DFT results

Compound	Case	Functional	Remark	Result
dissociative electron attachment to gas-phase YCl$_3$(PH$_3$) yielding Cl⁻ and YCl$_2$(PH$_3$)	-	B2GP-PLYP-D3(BJ)//ωB97X-D3(BJ)	not checked against measurements	0 K thermochemical threshold energy 2.32 eV
amorphous In-Ga mixed oxide with a molar In-to-Ga ratio of 1:1	In atom (bonded to 5 O and 1 H; to 6 O without the defect; 2.13 Å from the defect) at an O vacancy holding one H (charge +1; as H on metal; the missing O was bonded to 1 In and 2 Ga; nearest metals Ga at 1.8 Å, Ga at 2.2 Å, In at 2.5 Å, Ga at 2.8 Å and In at 3.6 Å)	HSE06 on r2SCAN geometries	such values missed their lab check, which had only other elements; a learned potential made the glass	¹¹⁵In quadrupolar coupling constant C_Q 261 MHz
gas-phase dissociative electron attachment e⁻ + GeMe2(iPr) → GeMe2 + iPr⁻	-	PBE0-D3(BJ)//ωB97X-D3(BJ)	not checked against measurements; a structure keeps a stray imaginary mode	0 K thermochemical threshold energy 2.18 eV
asymmetric ($\bar{1}$ $\bar{2}$ 1)/($\bar{3}$ $\bar{2}$ 5) GB (θ = 94°) in TiSi with the FeB structure	-	DFT (r2SCAN)	-	largest void radius, taken to atomic centers with no atomic radius subtracted 2.33 angstrom